Simulation summary

LiZr$_{2}$O$_{2}$ in R$\bar{3}$m
functional: r²SCAN
enthalpy of formation: -2.23 eV/atom

NiVTcO$_{7}$ in P2$_{1}$3
functional: r2SCAN+U+rVV10
density ρ: 3.44 g cm⁻³
formation energy ΔE$_{cp}$ relative to the most competing phases: 106 meV atom⁻¹

Mn2Co3IrSi2 in P-4m2
functional: r²SCAN
total magnetic moment per atom: 1.25 μ_B/atom

Hg$_{2}$CdTeSe$_{2}$ in Cmc2$_{1}$
functional: r2SCAN+rVV10
average volume per atom: 30.7 Å^3/atom

LaInAs in P4/nmm
functional: r2SCAN+rVV10
shear elastic modulus: 30 GPa
Young's modulus E: 77 GPa

Mo2GaC MAX phase in P63/mmc, (10-12) surface
functional: r²SCAN
surface energy σ: 2.03 J/m2

Pd$_{2}$Cu in P$\bar{3}$m1, no spin
functional: r²SCAN
enthalpy of formation: -0.06 eV/atom

ScSnF5·H2O in Cm
functional: r2SCAN+rVV10
enthalpy of formation: -2.73 eV/atom

alpha-Ti(HPO$_{4}$)$_{2}$·H$_{2}$O
functional: r2SCAN+rVV10
shear elastic modulus: 35 GPa
Young's modulus E: 76 GPa

Ca$_{2}$Rh$_{2}$Al in Immm
functional: r²SCAN
calculated band gap: 0.00 eV

SC16 GaAs
functional: r²SCAN
density ρ: 5.70 g cm⁻³
formation energy ΔE$_{cp}$ relative to the most competing phases: 164 meV atom⁻¹
atomisation energy per atom: 3.14 eV/atom
density of states at the Fermi level: 0.00 per eV per atom
measured: GaAs (F-43m): density 5.31 g/cm³ (crystalline), cohesive energy 3.17 eV per atom (enthalpy of atomisation)

RaHfN$_{2}$ in P4/nmm
functional: r2SCAN+rVV10
average volume per atom: 18.5 Å^3/atom

SnS in P2$_{1}$3
functional: r2SCAN+rVV10
ionisation energy of a hydrogen-like donor: 26.3 meV
orbit radius of a donor electron in the hydrogenic model: 15.8 Å
static permittivity ε$_{s}$ in the screened Coulomb potential of a point charge: 17.2

Sc$_{4}$GeAs$_{2}$Te$_{4}$ in P2/m
functional: r2SCAN+rVV10
shear elastic modulus: 35 GPa
Young's modulus E: 86 GPa

InGa3Te4 in P3
functional: r2SCAN+rVV10
total magnetic moment per atom: 0.00 μ_B/atom

Pd$_{2}$Cu$_{3}$Hg$_{2}$ in Cmmm, (010)-oriented surface
functional: BEEF-vdW, on RPBE's structures
remark: relaxed again to a volume 8% larger than its try's
O adsorption energy (BEEF-vdW): 2.35 eV
ΔE_OOH* (BEEF-vdW): 3.81 eV
ΔE_O* − ΔE_OOH* (BEEF-vdW): -1.46 eV